Calculated properties

## third transition state in the aqueous cleavage of the Si-O bond of Si(OH)2F-OH by HF with H3O⁺, 3 further explicit waters, etchant at 1 mol/L, its parts already together, associative path; at this point: Si-O breaks
ωB97M-V/SMD//B3LYP-D4 results
Si(central)–O(leaving) Wiberg index: 0.12
net atomic charge of the silicon centre from intrinsic atomic orbitals: 2.05 e
IAO atomic charge on the departing O atom: -0.78 e